{"formula": "orthorhombic ordered Mn2Ga0.5In0.5", "sg": "Cmmm", "xc": "SevenNet-l3i5 (machine-learned potential)", "remark": "doubtful: it relaxed to a cell whose proportions differ from the given one's by over 8%", "lowest zone-center optical phonon frequency (negative if imaginary) [cm⁻¹]": 82.46}
{"formula": "tetragonal Zn2SnSiP4", "sg": "I-4", "xc": "PET-OMat-S (machine-learned potential)", "lowest zone-center optical phonon frequency (negative if imaginary) [cm⁻¹]": 94.99}
{"formula": "rhombohedral Hg5Zn2Se3Te4", "sg": "R3m", "xc": "PET-OMAD-S (machine-learned potential)", "lowest zone-center optical phonon frequency (negative if imaginary) [cm⁻¹]": 14.14}
{"formula": "monoclinic MgZnSiO4", "sg": "Cm", "xc": "MACE-MPA-0+D3(BJ) (machine-learned potential)", "lowest zone-center optical phonon frequency (negative if imaginary) [cm⁻¹]": 111.7}